Within rev-vdW-DF2, SiOC(CH3)(CHC(CH3)(O)) adsorbed on Ru(10-15) is found to have a net QTAIM charge on the adsorbate of -0.42 e, a work function shift on adsorption at 1 adsorbate per 1.35 nm² of -0.25 eV and a top harmonic vibrational frequency of the adsorbed species of 3028 cm-1. Within r2SCAN+rVV10, aniline adsorbed on amorphous SiO2 with 4.1 OH per nm² (coverage 0.69 per nm², intact) (remark: one small patch, and a learned potential made the glass; the surface is metastable, as it has a lower form) is found to have a net atoms-in-molecules (Bader) charge on the adsorbate of 0.11 e and a vacuum level shift upon adsorption of -0.01 eV. CoCp2 adsorbed on bare rutile SnO2(110) (adsorbed without dissociation, 0.78/nm²) was studied in r2SCAN+rVV10 (remark: a self-trapped state could be lower; the gap nearly closes, so it's sensitive to the cell and method), where its net atoms-in-molecules (Bader) charge on the adsorbate equals 0.87 e, its vacuum level shift upon adsorption equals -3.21 eV and its adsorbate magnetic moment, Hirshfeld spin analysis, magnitude equals 0.00 μ_B. AsH₃ on the bare TiN(100) surface (adsorbed without dissociation, 0.86/nm²) was studied in r2SCAN+rVV10 (remark: the program warned about an electronic state), where its net atoms-in-molecules (Bader) charge on the adsorbate equals 0.00 e and its work function shift upon adsorption equals -0.22 eV.